Simulation summary

r2SCAN shifted to the HSE06 gap + SOC run on orthorhombic Ba5SiBi2 (Pnma, orthorhombic) finished: refractive index at long wavelengths = 3.67, electronic permittivity = 13.5, refractive index at 589 nm = 3.20, birefringence at long wavelengths = 0.257, birefringence at 589 nm = 0.459, onset of direct absorption at 1 per μm = 0.73 eV
DFT-r2SCAN run on tetragonal AuW4Ta5 (P4/mmm, tetragonal) finished: volume = 17.0 Å³ per atom